## Si(100)-2×1 surface saturated with H–Si–Si–OH dimers, all oriented the same way within a row, surface Si atom (bonded to H and 2 Si, and to F of the adsorbate; 1.5 Å below the adsorbate-free surface's top heavy atom) beside reacted F2 (split into 2 × F (on Si)), areal coverage of 0.85 per square nanometer
r²SCAN+rVV10 results
remark: other products may be lower
bond length Si-H: 1.49 Å
bond length Si-Si: 2.35 Å
bond length Si-F (to the adsorbate): 1.60 Å

## dried amorphous SiO₂ substrate with exposed, strained silicon sites and 1.4 × 10¹⁴ free OH groups per cm², surface Si atom (bonded to H and 3 O; 1.4 Å below the adsorbate-free surface's top heavy atom) beside reacted SiH2I2 (split into HI2Si (on O) and H (on Si)), areal coverage of 0.69 per square nanometer
r²SCAN+rVV10 results
remark: one small patch, and a learned potential made the glass; the surface is metastable, as it has a lower form; other products may be lower
bond length Si-H: 1.47 Å
shortest bond length Si-O: 1.62 Å
longest bond length Si-O: 1.64 Å